Formula, System, Theory, Remark, Result
solid Rh2(C14H18)(CO)4 (C14H18 has SMILES CC1=C(C)C2=C(C)C(C)=C(C)C2=C1C), "molecular crystal in the P21/c structure, primitive cell of 4 formula units", r2SCAN+rVV10//rev-vdW-DF2, the same calculation in rev-vdW-DF2 missed its lab check on differences between like compounds, electronic sublimation energy (no vibrational corrections) 133.4 kJ/mol; heat of sublimation at 298 K (approximated as static energy − 2RT) 128.5 kJ/mol
"solid In(C9H19N)(C3HF6O)3 (C9H19N has SMILES CC1(C)CCCC(C)(C)N1, C3HF6O has SMILES [O-]C(C(F)(F)F)C(F)(F)F)", "molecular crystal in the P21/c structure, primitive cell of 4 formula units", PBE0-D4//rev-vdW-DF2, the same calculation in rev-vdW-DF2 missed its lab check on differences between like compounds, electronic sublimation energy (no vibrational corrections) 117.1 kJ/mol; subl. enthalpy (298 K) 112.0 kJ/mol; static sublimation energy (D4 dispersion term only) 114.6 kJ/mol
sublimation 1/2 Al2(C7H16NO2)2(Me)4(s) → AlC9H22NO2(g) (C7H16NO2 has SMILES COCCNCC(C)(C)[O-]), "molecular crystal in the P1̄ structure, primitive cell of 2 formula units", r2SCAN-D4//rev-vdW-DF2, the same calculation in rev-vdW-DF2 missed its lab check on differences between like compounds, electronic sublimation energy (no vibrational corrections) 133.0 kJ/mol; heat of sublimation at 298 K (approximated as static energy − 2RT) 128.0 kJ/mol
solid C15H30N3O6Sb (SMILES CCN(CC)C(=O)[O][Sb]([O]C(=O)N(CC)CC)[O]C(=O)N(CC)CC), "molecular crystal, space group R-3, 2 formula units per primitive cell", rev-vdW-DF2, this method missed its lab check on differences between like compounds; this functional's sublimation energies depend on the pseudopotentials, electronic sublimation energy (no vibrational corrections) 183.8 kJ/mol; heat of sublimation at 298 K (approximated as static energy − 2RT) 178.8 kJ/mol; energy required to separate the crystal into isolated molecules frozen at their crystal geometry 190.0 kJ/mol; molecular relaxation energy (gas-phase minimum minus isolated molecule at its crystal geometry) -6.2 kJ/mol
solid Zn(C8H17N2)2 (C8H17N2 has SMILES C=C([N-]N(C)C)C(C)(C)C), "molecular crystal in the P1̄ structure, primitive cell of 2 formula units", PBE0-D4//rev-vdW-DF2, the same calculation in rev-vdW-DF2 missed its lab check on differences between like compounds, electronic sublimation energy (no vibrational corrections) 98.6 kJ/mol; heat of sublimation at 298 K (approximated as static energy − 2RT) 93.6 kJ/mol; static sublimation energy (D4 dispersion term only) 115.1 kJ/mol
solid Fe(C5Me5)2, "molecular crystal, space group Cmce, 2 formula units per primitive cell", r2SCAN-D4//rev-vdW-DF2, the same calculation in rev-vdW-DF2 missed its lab check on differences between like compounds, electronic sublimation energy (no vibrational corrections) 100.4 kJ/mol; subl. enthalpy (298 K) 96.5 kJ/mol; static sublimation energy (D4 dispersion term only) 70.4 kJ/mol
solid In(C9H19N2)2Cl (C9H19N2 has SMILES CCC(=NC(C)C)[N-]C(C)C), "molecular solid, C2/c, 2 f.u. per primitive cell, assumed isostructural with the aluminum analogue", r2SCAN-D4//rev-vdW-DF2, the same calculation in rev-vdW-DF2 missed its lab check on differences between like compounds, electronic sublimation energy (no vibrational corrections) 116.8 kJ/mol; heat of sublimation at 298 K (approximated as static energy − 2RT) 111.9 kJ/mol; static sublimation energy (D4 dispersion term only) 78.6 kJ/mol
sublimation Zn4(OCH2tBu)4(Et)4(s) → Zn4(OCH2tBu)4(Et)4(g), "molecular crystal in the P42/n structure, primitive cell of 2 formula units", rev-vdW-DF2, this method missed its lab check on differences between like compounds; this functional's sublimation energies depend on the pseudopotentials, electronic sublimation energy (no vibrational corrections) 179.6 kJ/mol; subl. enthalpy (298 K) 177.8 kJ/mol; energy required to separate the crystal into isolated molecules frozen at their crystal geometry 183.7 kJ/mol; molecular relaxation energy (gas-phase minimum minus isolated molecule at its crystal geometry) -4.2 kJ/mol
solid Ru(C14H15)(C5Me5) (C14H15 has SMILES Cc1c2c(c(C)[c-]3cccc13)CCC2), "molecular crystal, space group P-1, 2 formula units per primitive cell", r2SCAN+rVV10//rev-vdW-DF2, the same calculation in rev-vdW-DF2 missed its lab check on differences between like compounds, electronic sublimation energy (no vibrational corrections) 141.8 kJ/mol; heat of sublimation at 298 K (approximated as static energy − 2RT) 136.8 kJ/mol
solid Ba(C2H12B2N)2(dme) (C2H12B2N has SMILES [BH3-][N+]([BH3-])(C)C), "molecules joined by long bonds, space group P21/c, 4 formula units per primitive cell", PBE0-D4//rev-vdW-DF2, the same calculation in rev-vdW-DF2 missed its lab check on differences between like compounds, electronic sublimation energy (no vibrational corrections) 166.9 kJ/mol; heat of sublimation at 298 K (approximated as static energy − 2RT) 161.9 kJ/mol; static sublimation energy (D4 dispersion term only) 120.8 kJ/mol
sublimation 1/2 Ga2(NEt2)2(tBu)2Cl2(s) → GaC8ClH19N(g), "molecular crystal, sp. gr. P1̄, Z(primitive) = 1", PBE0-D4//rev-vdW-DF2, the same calculation in rev-vdW-DF2 missed its lab check on differences between like compounds, electronic sublimation energy (no vibrational corrections) 167.3 kJ/mol; subl. enthalpy (298 K) 161.6 kJ/mol
solid Hf(C9H13)(C5H5)Cl2 (C9H13 has SMILES CCCCc1ccc[cH-]1), "molecular crystal, space group Pna21, 4 formula units per primitive cell, hypothetical packing copied from the Zr analogue", PBE0-D4//rev-vdW-DF2, the same calculation in rev-vdW-DF2 missed its lab check on differences between like compounds, electronic sublimation energy (no vibrational corrections) 113.2 kJ/mol; heat of sublimation at 298 K (approximated as static energy − 2RT) 108.3 kJ/mol; static sublimation energy (D4 dispersion term only) 106.8 kJ/mol
solid Hf(C7H15N2O)4 (C7H15N2O has SMILES CCN(C)C([O-])=NC(C)C), "molecular crystal in the P21/c structure, primitive cell of 4 formula units", r2SCAN-D4//rev-vdW-DF2, the same calculation in rev-vdW-DF2 missed its lab check on differences between like compounds, electronic sublimation energy (no vibrational corrections) 162.3 kJ/mol; heat of sublimation at 298 K (approximated as static energy − 2RT) 157.4 kJ/mol; static sublimation energy (D4 dispersion term only) 109.2 kJ/mol
sublimation 1/2 Al2(C8H15N2)2(Et)4(s) → AlC12H25N2(g) (C8H15N2 has SMILES CCC(C)N=C1CCC[N-]1), "molecular crystal in the P21/c structure, primitive cell of 2 formula units", rev-vdW-DF2, this method missed its lab check on differences between like compounds; this functional's sublimation energies depend on the pseudopotentials, electronic sublimation energy (no vibrational corrections) 142.2 kJ/mol; heat of sublimation at 298 K (approximated as static energy − 2RT) 137.2 kJ/mol
solid Hf(C14H20NSi2)(NMe2) (C14H20NSi2 has SMILES C[Si](C)([N-][Si](C)(C)[c-]1cccc1)[c-]1cccc1), "molecular solid, P21/c, 4 f.u. per primitive cell, assumed isostructural with the zirconium analogue", r2SCAN+rVV10//rev-vdW-DF2, the same calculation in rev-vdW-DF2 missed its lab check on differences between like compounds, electronic sublimation energy (no vibrational corrections) 122.7 kJ/mol; heat of sublimation at 298 K (approximated as static energy − 2RT) 117.8 kJ/mol
the sublimation Ga2Cl4H2(s) → Ga2Cl4H2(g), "molecular crystal, space group C2/c, 2 formula units per primitive cell", PBE0-D4//rev-vdW-DF2, the same calculation in rev-vdW-DF2 missed its lab check on differences between like compounds, electronic sublimation energy (no vibrational corrections) 97.9 kJ/mol; subl. enthalpy (298 K) 92.8 kJ/mol; static sublimation energy (D4 dispersion term only) 89.2 kJ/mol